Formula & Space group & Case & Theory & V/N [Å3/atom] \\
\hline
RbHS & Cmcm & at 3 GPa, started as Ama2 & r2SCAN & 22 \\